DFT results

ZrFeSi2 (space group Cmce)
functional: r²SCAN
magnetic moment per atom: 0.0 μB/atom

BaHf4S8 (space group R-3m)
functional: r2SCAN+rVV10
crystallographic density Dx: 5.45 g/cm³
energy relative to competing phases: 13 meV atom⁻¹
crystal binding energy relative to isolated atoms: 6.06 eV atom⁻¹
DOS at EF: 0.32 per eV per atom

Pb2B2O5 (space group P1), neutral O vacancy (VO)
functional: r²SCAN
change in net magnetic moment per vacancy: 0.00 μ_B

RuAsTe (space group P21/c)
functional: r2SCANh
magnetic moment per atom: 0.0 μB/atom